AlN (aluminum nitride), W substitutional on Al (W(Al)), charge -1, spin 2, about Cs symmetry, nucleus: Al with 4 N at 1.85 to 1.90 Å, 3.17 Å from the atom with the most spin, mean of 2 alike / HSE06 (remark: sensitive to the k-mesh; the isotropic part lacks core polarization) / isotropic ²⁷Al hyperfine coupling a 7.90 MHz / axial ²⁷Al hyperfine coupling b (A∥ = a + 2b) 0.58 MHz
surface reaction Ir(CH₂CHCH₂)(CO)₃(ads) + O(ads) → Ir(CH₂CHCH₂)(CO)₂(ads) + CO₂(ads) on Ir(100) / harmonic transition-state theory on r2SCAN+rVV10//rev-vdW-DF2 (remark: the same calculation in rev-vdW-DF2 missed its lab check on barriers; only an estimate, as no saddle converged) / log10 of the forward rate constant in s⁻¹ (200 °C, per site at unit coverages) -0.4 / log10 of the forward rate constant in s⁻¹ (300 °C, per site at unit coverages) 2.0 / log10 of the forward rate constant in s⁻¹ (400 °C, per site at unit coverages) 3.7 / log10 of the backward rate constant in s⁻¹ (300 °C, per site at unit coverages) 5.6
pristine bixbyite Sc₂O₃(111) surface, ligand transfer O* + Hacac → O-H* + acac*, which hands acac to a top Sc atom (originally bonded to 5 O), surface unit cell of 1.67 nm² / r2SCAN+rVV10 (remark: not checked against measurements) / adsorption energy before reaction (negative if bound) -1.61 eV / reaction energy (from the separated reactants to the product) -2.27 eV / reaction energy (from the separated reactants to the product, in the surface's lowest form found) -2.51 eV
the reaction SiHCl3* → SiHCl2* + Cl* on Si-terminated NbSi2(10-12) precovered with 16.3 F per nm², 1.53 nm² cell / optB88-vdW//rev-vdW-DF2 (remark: the same calculation in rev-vdW-DF2 missed its lab check on clean surfaces' barriers; the surface itself rearranges; the layer rearranges into a higher form than its reference, and a lower one may exist; an adsorbed state may be short-lived; the layer has a lower arrangement that the search missed; the barrier may be too high, as the path starts above the reactants' lowest state; may include a further rebuilding of the surface) / reverse activation barrier from the separately adsorbed products 2.94 eV
layered hexagonal (held flat) Al0.67Sc0.33N with C on 4.17% of the anion sites and O on 4.17% of the anion sites, σ = 0, single SQS configuration, Al₃₂Sc₁₆C₂N₄₄O₂ / r2SCAN+rVV10 (remark: not checked against measurements) / lattice constant a 3.423 Å / lattice constant c 4.326 Å
O₃ at the α-quartz SiO₂(0001) surface, F density 9.7 per nm², adsorbed without dissociation, 0.70/nm² / rev-vdW-DF2//r2SCAN+rVV10 (remark: not checked against measurements) / adsorption energy (negative if bound) -0.15 eV
(Be, Si) co-doped layered hexagonal AlN with 4.17% Be and 4.17% Si on the cation sites, layers held flat, σ = 0, single SQS configuration, Al₄₄Be₂Si₂N₄₈ / HSE06 on r2SCAN+rVV10 geometries (remark: not checked against measurements) / highest filled level relative to the wurtzite phase's (aligned at the anions) 1.13 eV / lowest empty level relative to the wurtzite phase's (aligned at the anions) 0.23 eV
non-crystalline In–Ga–Zn oxide with [In]:[Ga]:[Zn] = 4:2:3, O atom (neighbours Ga at 1.93 Å (which has 5 O), Zn at 1.94 Å (4 O), Ga at 2.03 Å (5 O), In at 2.29 Å (4 O); 3.26 Å from the defect) at an O vacancy holding one H (charge 0; as H on metal; the missing O was bonded to 3 In; nearest metals In at 2.1 Å, In at 2.2 Å, In at 2.3 Å, Ga at 3.0 Å and Zn at 3.4 Å) / HSE06 on r2SCAN geometries (remark: a learned potential made the glass; it may ionize in a larger cell; this form is never the stable one in HSE06) / net s spin on the atom (in its PAW sphere) 0.016 electrons / net p spin on the atom (in its PAW sphere) 0.060 electrons
interstitial H defect in the near-interface region of an amorphous HfO₂/monolayer WS₂ stack, 0.4 Å into the monolayer WS2 from interface 2, bonded to 1 O at charge +1, bonded to 1 Hf at charge -1, Fermi level at the VBM of monolayer WS2, against H2 molecules / HISS (remark: one site in one model; not checked against measurements) / formation energy (charge 0) 1.94 eV / formation energy (charge -1) 3.46 eV
amorphous In₂O₃ (a-In₂O₃), O atom (bonded to 4 In at 2.16 to 2.24 Å), melt-quench model no. 7, without defects / LAK on r2SCAN geometries (remark: such values missed their lab check; a learned potential made the glass) / quadrupole coupling C_Q of ¹⁷O 2.79 MHz
bare monoclinic ZrO2(-111), band of the antisymmetric C-H stretch of CH3 bonded to N (the higher in wavenumber of 2 such; one mode per cell) at the reacting site after the step SiMe3(NMe2) → SiMe3* + NMe2*, 1.3 nm² cell / PBEsol (remark: not checked against measurements; the product may have lower forms; rough, from few k-points) / infrared intensity (per cell, summed over both in-plane directions) 31 km/mol
bare Co(0001), N atom (bonded to 2 N, and to Co of the surface) of intact adsorbed benzotriazole, coverage 1.19 per nm² / r2SCAN ΔSCF on r2SCAN+rVV10 geometries (remark: not checked against measurements) / core-level N 1s binding-energy shift (relative to N bonded to 2 N in gaseous benzotriazole, after adding the adsorbate-free surface's work function) -1.81 eV / initial-state part of the N 1s shift (relative to N bonded to 2 N in gaseous benzotriazole, after adding the adsorbate-free surface's work function) 1.61 eV / final-state (screening) part of the N 1s shift (relative to N bonded to 2 N in gaseous benzotriazole, after adding the adsorbate-free surface's work function) -3.42 eV